First-principles data

Crystal	Space group	System	Functional	Result
SeSn₂Te₂	Cmc2₁	-1.5% uniaxial strain along [100]	r2SCAN	DOS near EF (about ±0.2 eV) 0.457 states/eV per atom
CoHgF2	R-3m	spins up-up-down-down	PBEsol	net spin moment 0.00 Bohr magnetons per atom
Ir4AgCu	Amm2	-	PBEsol	θD from elastic constants 315.9 K
Cu₂GaPt₂	R3̄m	-	r2SCAN	elastic constant C33 290.4 GPa; elastic constant C44 37.69 GPa; νH 0.367; polycrystalline longitudinal elastic wave velocity vl 4.264 km s⁻¹; aggregate shear-wave velocity VS 1.954 km s⁻¹; θD from elastic constants 272.9 K
ordered Ga₀.₇₅Al₀.₂₅P₀.₅Sb₀.₂₅As₀.₂₅	P1	at 1 GPa	HSE06	longest P bond length in the first coordination shell 2.423 Å; relative change in volume ΔV/V0 -1.292 %
Co₄NiPt	P6̄m2	-	r2SCAN	aggregate shear-wave velocity VS 3.107 km s⁻¹; θD from elastic constants 454.1 K
FMnN	Pmn2₁	at 4 GPa	r2SCAN	largest single-site spin moment (m_max) 2.504 μ_B
Au₃CuRe	C2/c	on the lattice of MnAu3Cu	PBEsol	net spin moment 0.22 Bohr magnetons per atom